Computed values

Calculations on the orthorhombic ThS2 (100)/monoclinic Ga2O3 (100) interface with r²SCAN+rVV10 yield a work of separation of 0.318 J/m², a shortest distance across of 2.61 Å and an interface dipole of -0.313 eV.